First-principles data

According to HSE06, SnAg3P7 [P21/m, monoclinic] has a lattice thermal conductivity in its best direction at 300 K by the Boltzmann equation in HSE06 of 3.07 W/(m K).
According to HSE06, Ag2InGaO4 [P2/m] (temperature: 300) has a lattice thermal conductivity in its best direction at 300 K by the Boltzmann equation in HSE06 of 21.62 W/(m K), a mean lattice thermal conductivity with one isotope of each element at 300 K by the Boltzmann equation in HSE06 of 13.95 W/(m K), a share of the heat-carrying phonons' scattering that is by four-phonon collisions at 300 K by the Boltzmann equation in HSE06 of 16.1 %, a free path beyond which half of the heat is carried at 300 K by the Boltzmann equation in HSE06 of 91.7 nm, a lattice thermal conductivity along a at 300 K by the Boltzmann equation in HSE06 of 10.87 W/(m K) and a lattice thermal conductivity along b at 300 K by the Boltzmann equation in HSE06 of 9.17 W/(m K).
According to HSE06, CdPt3O6 [Cmmm] (temperature: 300) has a lattice thermal conductivity in its best direction at 300 K by the Boltzmann equation in HSE06 of 57.28 W/(m K), a mean lattice thermal conductivity with one isotope of each element at 300 K by the Boltzmann equation in HSE06 of 45.59 W/(m K), a share of the heat-carrying phonons' scattering that is by four-phonon collisions at 300 K by the Boltzmann equation in HSE06 of 6.5 %, a free path beyond which half of the heat is carried at 300 K by the Boltzmann equation in HSE06 of 191.8 nm, a lattice thermal conductivity along a at 300 K by the Boltzmann equation in HSE06 of 42.37 W/(m K) and a lattice thermal conductivity along b at 300 K by the Boltzmann equation in HSE06 of 33.39 W/(m K).
At the HSE06 level, Au2SrO4 [I41/a, tetragonal] (temperature: 300) shows a lattice thermal conductivity in its best direction at 300 K by the Boltzmann equation in HSE06 of 15.79 W/(m K), a mean lattice thermal conductivity with one isotope of each element at 300 K by the Boltzmann equation in HSE06 of 13.35 W/(m K), a share of the heat-carrying phonons' scattering that is by four-phonon collisions at 300 K by the Boltzmann equation in HSE06 of 5.4 %, a free path beyond which half of the heat is carried at 300 K by the Boltzmann equation in HSE06 of 71.8 nm, a lattice thermal conductivity along a at 300 K by the Boltzmann equation in HSE06 of 12.10 W/(m K) and a lattice thermal conductivity along b at 300 K by the Boltzmann equation in HSE06 of 12.10 W/(m K).
At the HSE06 level, CuHg2InS4 [I-42m] (temperature: 300) shows a lattice thermal conductivity in its best direction at 300 K by the Boltzmann equation in HSE06 of 2.10 W/(m K), a mean lattice thermal conductivity with one isotope of each element at 300 K by the Boltzmann equation in HSE06 of 1.92 W/(m K), a share of the heat-carrying phonons' scattering that is by four-phonon collisions at 300 K by the Boltzmann equation in HSE06 of 36.9 %, a free path beyond which half of the heat is carried at 300 K by the Boltzmann equation in HSE06 of 25.0 nm, a lattice thermal conductivity along a at 300 K by the Boltzmann equation in HSE06 of 2.10 W/(m K) and a lattice thermal conductivity along b at 300 K by the Boltzmann equation in HSE06 of 2.10 W/(m K).
According to HSE06, GeTe2O6 [P21/c, monoclinic] (temperature: 300) has a lattice thermal conductivity in its best direction at 300 K by the Boltzmann equation in HSE06 of 10.74 W/(m K), a mean lattice thermal conductivity with one isotope of each element at 300 K by the Boltzmann equation in HSE06 of 7.07 W/(m K), a share of the heat-carrying phonons' scattering that is by four-phonon collisions at 300 K by the Boltzmann equation in HSE06 of 7.8 %, a free path beyond which half of the heat is carried at 300 K by the Boltzmann equation in HSE06 of 55.9 nm, a lattice thermal conductivity along a at 300 K by the Boltzmann equation in HSE06 of 10.69 W/(m K) and a lattice thermal conductivity along b at 300 K by the Boltzmann equation in HSE06 of 4.31 W/(m K).
At the HSE06 level, HfNF [P21/c, monoclinic] (temperature: 300) shows a lattice thermal conductivity in its best direction at 300 K by the Boltzmann equation in HSE06 of 6.45 W/(m K), a mean lattice thermal conductivity with one isotope of each element at 300 K by the Boltzmann equation in HSE06 of 4.71 W/(m K), a share of the heat-carrying phonons' scattering that is by four-phonon collisions at 300 K by the Boltzmann equation in HSE06 of 11.2 %, a free path beyond which half of the heat is carried at 300 K by the Boltzmann equation in HSE06 of 3.6 nm, a lattice thermal conductivity along a at 300 K by the Boltzmann equation in HSE06 of 2.55 W/(m K) and a lattice thermal conductivity along b at 300 K by the Boltzmann equation in HSE06 of 5.11 W/(m K).
At the HSE06 level, MgSnP2 [I-42d] shows a lattice thermal conductivity in its best direction at 300 K by the Boltzmann equation in HSE06 of 22.42 W/(m K).